Simulation summary

Cd2Hg4S3Se3 (P1); HSE06 (remark: doubtful: it includes the strain energy of another functional's geometry); mixing enthalpy with respect to Cmc21 CdHg2S3 and Cmc21 CdHg2Se3 -0.201 meV per atom